tetragonal cesium hydrogen sulfide (CsSH) (I4/m); r2SCAN+rVV10; avg. Bader vol. (Cs): 35.7 Å3; avg. Bader vol. (H): 5.9 Å3; avg. Bader vol. (S): 33.9 Å3